Calculated properties

| formula | symmetry | system | method | result | lab value |
|---|---|---|---|---|---|
| MgCd3Te4 | Amm2 | - | hybrid DFT (HSE06) | theoretical energy band gap 1.85 eV | - |
| rutile germanium(IV) oxide | P4₂/mnm | uniaxial strain ε = -0.5% along [100] | DFT (PBEsol) | lattice constant c 2.889 angstrom; density 6.155 g/cm^3; average nearest-neighbor distance 1.886 angstrom; minimum first-shell distance around O 1.886 angstrom; distance from O to its farthest first-shell neighbor 1.914 angstrom; avg. transverse strain εT 0.162 % | unstrained GeO2 (argutite (tetragonal), P42/mnm): a = 4.395, c = 2.852 Å; unstrained GeO2 (rutile, P42/mnm): density 6.2777 g/cm³ (298 K, X-ray density) |
| A15 V3Au | Pm-3n | -2% uniaxial strain along [110] | DFT-LDA | theoretical energy band gap 0.00 eV | unstrained V3Au (A15, Pm-3n): band gap 0 eV (a metal, no gap) |
| C₆H₁₀Br₂HgN₂S₄ | P1̄ | at a pressure of 3 GPa | DD-PBE0 | theoretical smallest valence-to-conduction band gap at the same k-point 4.719 eV | - |